Computed values

[r2SCAN on r2SCAN+rVV10 geometries] adsorbate-free Cu (111) facet, surface Cu atom (bonded to 9 Cu, and to Cl of the adsorbate; level with the adsorbate-free surface's top heavy atom; one of 3 alike) beside reacted SiCl2 (split into ClSi (on Cu) and Cl (on Cu)), coverage 1.14 per nm² (remark: other products may be lower): Bader charge of Cu (ground state) = 0.14 e, Bader charge of Cu (with the core hole, counting its charge) = 0.63 e, range of the initial-state Cu 2p3/2 shifts over the like atoms (highest less lowest) = 0.11 eV